LaVO3, thin (100)-oriented layer, approx. thickness 8 Å, S instead of the outermost O by HSEsol → computed VBM–CBM gap 1.9 eV
PbFCl-type NdSF by DFT (PBEsol) → computed VBM–CBM gap 0.3 eV; vs measured: optical gap = 2.6 eV (tetragonal, PbFCl type, diffuse reflectance)